Calculated properties

According to PBEsol, the band of the Mg-O stretch of OH2 bonded to Mg (one mode per cell) at the reacting site before the step Mg-O-H* + HfCl4 → Mg-O-HfCl3* + HCl (earlier: MgCp2 binds at O-H and loses Cp as CpH, then H2O replaces the grafted group's Cp with OH, releasing CpH) on α-cristobalite SiO2(101) slab bearing 4.9 single silanols (≡Si-OH) per square nanometer of surface (computational cell 1.6 nm² in area) (remark: other bonds also changed, which the equation doesn't show) has a mean length of the stretching bonds of 1.995 Å.